Calculated properties

DFT-PBEsol run on Mg₆Au₂Pd (P3̄m1) finished: energy of formation = -0.44 eV/atom
DFT (LDA) run on Sc2GeSb2Te7 (P-3m1) finished: bulk modulus = 36 GPa
HISS+SOC run on antimony(III) sulfide (P2₁/c), -1.6% biaxial strain parallel to (010) finished: theoretical band gap = 2.42 eV; vs observed: unstrained Sb2S3 (orthorhombic): band gap 1.7 eV (0 K, approximate)
DFT-r2SCAN run on Hf₃Zn₂CdGa₆ (C2/m) finished: theoretical band gap = 0.00 eV